When Sr3Sn2 in No. 96 is calculated with r2SCAN shifted to the HSE06 gap, the n_∞ is 4.29, the high-frequency dielectric constant is 18.4, the refractive index at 589 nm is 3.22, the long-wavelength Δn is 0.041, the birefringence Δn at 589 nm is 0.496 and the direct-transition absorption onset at α = 1 × 10⁴ cm⁻¹ is 0.84 eV.